DFT results

1. Sr2Lu2AgAuS6 (Amm2): r²SCAN+D4 (remark: doubtful: it includes the strain energy of another functional's geometry) ΔE_mix vs. Cmcm SrLuAuS3 and Cmcm SrLuAgS3 -0.735 meV per atom